DFT results

crystal & symmetry & system & theory & remark & result \\
\hline
Sr$_{8}$AuP$_{5}$ & I$\bar{4}$ & neutral V$_\text{Sr}$ (site 2 of 2), 28-atom supercell & optB88-vdW & - & calculated largest E$_{g}$ near the Fermi energy 0.828 eV; calculated HOMO-LUMO gap 0.000 eV \\
MnPt2Se6 & C2/m & sheet, 2 layers & DFT-LDA & - & largest single-site spin moment (m$_{max}$) 2.895 μB \\
CaMgNi$_{2}$In$_{4}$ & Amm2 & Zr$_\text{Ca}$, 1 out of 4 & HSE06 hybrid DFT & - & ΔE$_{sub}$ 0.42 eV \\
Be$_{2}$ZnTe$_{3}$ & Cc & neutral Be$_\text{Zn}$, 36-atom cell, μ$_{i}$ = μ$_{i}$(pure element) & DFT (PBEsol) & - & defect formation energy 0.14 eV \\
Nb$_{4}$AuZnC$_{2}$ & P$\bar{6}$m2 & neutral C$_\text{i}$, 32-atom supercell & HSE06 hybrid DFT & - & average DOS within approximately ±0.4 eV of the Fermi level 0.340 states/eV per atom \\
FrK$_{2}$As & Fm$\bar{3}$m & Si$_\text{As}$, 1 out of 8 & r2SCAN meta-GGA & doubtful & largest single-site spin moment (m$_{max}$) 0.571 μB \\
VMo$_{2}$(001) slab & C2/m & d$_{slab}$ = 4.4 Å & PBEsol+DMFT & - & maximum long-time d-shell magnetic moment in the paramagnetic phase 0.293 μB; maximum instantaneous local moment of a d shell 1.887 μB; QP mass enhancement 1.225 \\
aluminum nitride & F$\bar{4}$3m & Au$_\text{Al}$, 1 out of 16 & r2SCAN meta-GGA & - & ΔE$_{sub}$ 8.32 eV \\
LaRhPdSi$_{2}$(100) slab & I$\bar{4}$m2 & d$_{slab}$ = 4.1 Å & r2SCAN+SOC & - & average DOS within approximately ±0.2 eV of the Fermi level 0.842 states/eV per atom \\
Rb$_{2}$InBiBrCl$_{5}$ & P1 & - & HLE16 & - & hole conductivity effective mass (directional harmonic mean) 0.514 m_0 \\
AuAg$_{2}$In(11$\bar{2}$0) slab & P$\bar{3}$m1 & d$_{slab}$ = 9.1 Å & r2SCAN meta-GGA & - & surface energy 0.61 J m-2 \\
K$_{2}$CuBr$_{3}$ & Pnma & neutral V$_\text{K}$ (7-fold site), 48-atom supercell & r2SCAN+D3(BJ) & - & cell spin magnetic moment 1 μB; largest single-site spin moment (m$_{max}$) 0.125 μB \\
Mg$_{3}$VO$_{4}$ & P2/c & neutral vanadium antisite on the Mg site (site 2 of 3), 32-atom supercell & PBEsol0 & - & calculated largest E$_{g}$ near the Fermi energy 3.548 eV; calculated HOMO-LUMO gap 3.548 eV; cell spin magnetic moment 3 μB; largest single-site spin moment (m$_{max}$) 2.342 μB \\
lead dioxide(100) slab & Pnnm & d$_{slab}$ = 12.5 Å & HSE06 hybrid DFT & doubtful: it includes the strain energy of another functional's geometry & surface energy 0.84 J m-2 \\
Mn5Si3-type Y$_{5}$Si$_{3}$ & - & La$_\text{Y}$ (8-fold site), 1 out of 20 & HSE06 hybrid DFT & doubtful: it includes the strain energy of another functional's geometry & ΔE$_{sub}$ 0.52 eV \\
Au8Ag3 & - & (100) film, about 13 Å thick ({510} on the underlying cubic axes) & HISS & - & average DOS within approximately ±0.2 eV of the Fermi level 0.203 states/eV per atom \\
HfZrRuCo(110) slab & F$\bar{4}$3m & d$_{slab}$ = 4.5 Å & r2SCAN meta-GGA & - & work function Φ 3.92 eV \\
Ti$_{2}$VO$_{6}$ & P4$_{2}$/mnm & - & PBEsol+DMFT & - & maximum long-time d-shell magnetic moment in the paramagnetic phase 0.936 μB; maximum instantaneous local moment of a d shell 1.534 μB \\
Mg3YZn3 & P63/m & (0001) surface, 9.1 Å film & r2SCAN-L & doubtful: it includes the strain energy of another functional's geometry & surface energy 0.88 J m-2 \\
Ba$_{2}$TlPCl$_{2}$(11$\bar{2}$0) slab & P$\bar{6}$m2 & d$_{slab}$ = 6.7 Å & WC & - & E$_{vac}$ − E$_{CBM}$ 2.55 eV \\
InSiO$_{3}$(11$\bar{2}$0) slab & P$\bar{3}$1m & d$_{slab}$ = 4.8 Å & r2SCAN meta-GGA & - & E$_{vac}$ − E$_{CBM}$ 4.48 eV \\
PbCd$_{2}$STe$_{2}$(11$\bar{2}$0) slab & P3m1 & d$_{slab}$ = 9.3 Å & HSE06 hybrid DFT & - & mean distance to the closest neighbouring atom 2.691 angstrom; film thickness (nucleus to nucleus) 7.420 angstrom; shortest nearest-neighbor distance 2.505 angstrom \\
CaPdNi$_{3}$B & P6/mmm & neutral Ca$_\text{Ni}$, 36-atom supercell & HSE06 hybrid DFT & - & average DOS within approximately ±0.4 eV of the Fermi level 0.268 states/eV per atom \\
NiBiTe(11$\bar{2}$0) slab & P3m1 & d$_{slab}$ = 8.0 Å & DFT-LDA & doubtful: it includes the strain energy of another functional's geometry & surface energy 0.82 J m-2 \\
KAgSiF$_{6}$ & P312 & neutral K$_\text{i}$, 27-atom cell, μ$_{i}$ = μ$_{i}$(pure element) & HSE06 hybrid DFT & doubtful: it includes the strain energy of another functional's geometry & defect formation energy -0.43 eV \\
URhAl & P$\bar{6}$2m & Ru$_\text{Rh}$ (next to 6 Al and 3 U), doped with 16.7% ruthenium & HSE06 hybrid DFT & - & average DOS within approximately ±0.4 eV of the Fermi level 0.547 states/eV per atom; spin polarization ratio near the Fermi energy 8.84 %; cell spin magnetic moment 13.65 μB; largest single-site spin moment (m$_{max}$) 1.985 μB \\
ZrInSn(001) slab & Cmcm & d$_{slab}$ = 6.2 Å & DFT (PBEsol) & - & average DOS within approximately ±0.2 eV of the Fermi level 0.709 states/eV per atom \\
Ca$_{2}$Ru$_{2}$O$_{7}$ & Fd$\bar{3}$m & Os$_\text{Ru}$, 1 out of 8 & DFT (PBEsol) & - & spin polarization ratio near the Fermi energy -1.03 % \\
Ti$_{2}$W$_{2}$CN(100) slab & I$\bar{4}$m2 & d$_{slab}$ = 8.4 Å & r2SCAN+SOC & - & calculated energy gap 0.00 eV \\
nickel diselenide & P$\bar{3}$m1 & ultrathin sheet, 3L & DFT-LDA & - & work function Φ 5.07 eV \\
PtAuAg$_{2}$(010) slab & C2/m & d$_{slab}$ = 8.5 Å & r2SCAN meta-GGA & - & mean distance to the closest neighbouring atom 2.762 angstrom; film thickness (nucleus to nucleus) 7.226 angstrom; shortest nearest-neighbor distance 2.650 angstrom \\
Ra2YOsO6 & I4/mmm & neutral Y-on-Ra antisite, 40-atom cell, from the pure elements & HSE06 hybrid DFT & not the ground state; doubtful: it includes the strain energy of another functional's geometry & defect formation energy 0.78 eV \\